Computed values

* B2 YRh in Pm-3m, isolated Nb solute atom: r2SCAN heat of solution of Nb on Rh's site 1.69 eV, heat of solution of Nb on Rh's site at saturation 1.69 eV, change of volume by one atom of Nb on Rh's site 9.0 Å³, binding energy of Nb on Rh's site with a vacancy -0.38 eV